Calculated properties

CrH2 [Fm-3m]; revTPSS (remark: not the ground state); mean density of states in a window of roughly ±0.4 eV centred on E_F: 0.618 states/eV per atom; spin polarization near E_F: 32.32 %; maximum site-projected spin moment: 2.265 Bohr magnetons
LaCuGa3 [I4mm], neutral Ga-on-Cu antisite, 25-atom cell, from the pure elements; optB88-vdW (remark: doubtful: it includes the strain energy of another functional's geometry); defect formation enthalpy ΔH_f: 0.12 eV
NbBiC2 [R3m, rhombohedral], two-dimensional structure, 2L; PBE+D3(BJ) (remark: doubtful: the k-points may have missed a band edge, or a crossing of bands); work function Φ: 5.70 eV
GaIn3Se3S [P3m1, trigonal], biaxially strained by -1.5% in the ordered crystal's own (0001) plane; PBE+D3; calculated largest E_g near the Fermi energy: 0.713 eV; calculated energy gap between occupied and unoccupied states: 0.713 eV
α-gallium oxide (0001) surface, 4.5 Å thick layer; PBEsol+D3(BJ) (remark: doubtful: it includes the strain energy of another functional's geometry); surface energy: 1.97 J m⁻²
AgRhBaAs2 (100) surface [I-4m2, tetragonal], 8.9 Å thick layer; GGA-PBE; work function Φ: 3.86 eV
Nb2AsP [Imm2, orthorhombic]; rev-vdW-DF2; mean density of states in a window of roughly ±0.4 eV centred on E_F: 0.311 states/eV per atom
Sn3Si2CGe4 (100) surface [Imm2, orthorhombic], 4.0 Å thick layer; PBE+D3(BJ); conduction band minimum below the vacuum level: 4.08 eV